DFT results

TaC [Fm3̄m], randomly distributed Ta vacancies, 12.0 per 100 lattice sites, or 24% of the Ta sites by DFT-PBEsol (remark: some light atoms bonded to each other) -> shortest Ta–Ta distance 2.96 Å, closest Ta···C contact 1.95 Å, shortest C–C distance 1.29 Å
TaSi2 [P6222], randomly placed Ta atoms on Si sites, 3.2 per 100 lattice sites, or 5% of the Si sites by DFT-PBEsol -> shortest Ta–Ta distance 2.68 Å, closest Ta···Si contact 2.55 Å, shortest Si–Si distance 2.49 Å
Al₃Ta [I4/mmm], randomly distributed Ta vacancies, D022 structure, 6.2 per 100 lattice sites, or 25% of the Ta sites by DFT-PBEsol -> shortest Ta–Ta distance 3.75 Å, closest Ta···Al contact 2.68 Å, shortest Al–Al distance 2.64 Å